In the lab, Ag3SI (β, Pm-3m) shows an optical gap of 1.11 eV (298 K, annealed, photoacoustic spectroscopy). At the HSE06 level, Ag3SI (silver sulfide iodide) in R3, rhombohedral shows a calculated energy gap of 1.47 eV.